CH₃N(C)CH₂_ads on nickel (111); rev-vdW-DF2; smallest bond length between C of the adsorbate and Ni of the surface: 1.82 Å; smallest bond length between N of the adsorbate and Ni of the surface: 2.17 Å; maximum C-N bond length within the adsorbate: 1.47 Å; d(C–H) in the adsorbate: 1.10 Å